{"formula": "ScRh2Ga", "sg": "P4/mmm", "xc": "r²SCAN", "unscreened plasma frequency [eV]": 2.98, "RMS Fermi velocity [×10⁵ m/s]": 5.97, "ρ·λ [×10⁻¹⁶ Ω m²]": 34.5, "plasma frequency along the direction where it is lowest [eV]": 2.54, "largest principal value of ωp [eV]": 3.71, "ρλ along the most favorable axis [×10⁻¹⁶ Ω m²]": 22.7}